Calculated properties

IrCo2Al, (110) film, about 7 Å thick, with Ag for the outermost Al by DFT-HSE06 => density of states N(E) averaged over approximately EF ± 0.2 eV 0.258 states/eV per atom, spin polarisation of the electronic states near the Fermi level -1.72 %, largest atomic spin magnetic moment 2.155 Bohr magnetons
tetragonal Sr2YCu3O6(101) (P4/mmm, #123), 10.7 Å film by DFT-r2SCAN => surface energy per unit area 1.01 J/m²
orthorhombic Zn3In(110) (Cmcm, #63), 9.7 Å film by HSE12 (remark: doubtful) => workfunction 3.93 eV
Ga2NP (Cm), (010) surface, 8.8 Å film by r2SCAN-L (remark: doubtful: it includes the strain energy of another functional's geometry) => surface energy per unit area 0.64 J/m²
orthorhombic SnPtO4(100) (Cmmm, #65), 9.8 Å film by HSEsol (remark: doubtful: it includes the strain energy of another functional's geometry) => surface energy per unit area 2.05 J/m²
monoclinic Sc3Te2Se2(110) (C2/m, #12), 11.1 Å film by HISS => workfunction 3.98 eV
ZrPd2Cu (Pmmn) by MACE-MPA-0 (machine-learned potential) => Voigt–Reuss–Hill shear modulus 57.72 GPa, E_Hill 153.8 GPa, Poisson's ratio from the Hill-averaged bulk and shear moduli 0.332, polycrystalline longitudinal elastic wave velocity vl 4.912 km/s, vt (polycrystal) 2.463 km/s, Debye temperature from elastic constants 326.1 K
tetragonal Sr2PdIn2Sn4(101) (I4/mmm, #139), 11.4 Å film by DFT-r2SCAN => average nearest-neighbor distance 2.893 Å, film thickness measured between the outermost atomic centers 8.981 Å, smallest interatomic separation 2.674 Å